DFT results

Crystal, System, Functional, Remark, Result
Ni(tmeda)(CH3)Cl adsorbed on Al-terminated Ni2Al3(10-11), tmeda: tetramethylethylenediamine, rev-vdW-DF2, a bond is so stretched that an adsorbate may be little more than its pieces, "d(Ni_ads–Al_surf), shortest 2.35 Å; d(C_ads–Al_surf), shortest 2.06 Å; d(N_ads–Al_surf), shortest 2.27 Å; d(Cl_ads–Al_surf), shortest 2.39 Å; Ni-N bond length of the adsorbed species 2.22 Å; maximum C–N bond distance in the adsorbate 1.50 Å"
Ni(iPr-amd)2 adsorbed on Al/Ni-terminated NiAl(110) precovered with 1.8 CH3CH(CH2)CH3 per nm², "1.64 nm² cell, iPr-amd: N,N'-diisopropylacetamidinate", rev-vdW-DF2, -, "d(Ni_ads–Al_surf), shortest 2.69 Å; shortest nickel-nickel bond from adsorbate to surface 2.69 Å; d(N_ads–Al_surf), shortest 1.99 Å; max. C-C bond length (adsorbate) 1.54 Å; maximum Ni–N bond distance in the adsorbate 2.11 Å; maximum C–N bond distance in the adsorbate 1.52 Å"